Computed values

With HSE12s, we obtain for BiGaSe<sub>2</sub>Te (No. 11) (at 3 gigapascals) a computed band gap of 0.3 eV.

Calculations on CN (Pnnm) (+1% uniaxial strain along [010]) with TASK yield a computed band gap of 4.3 eV.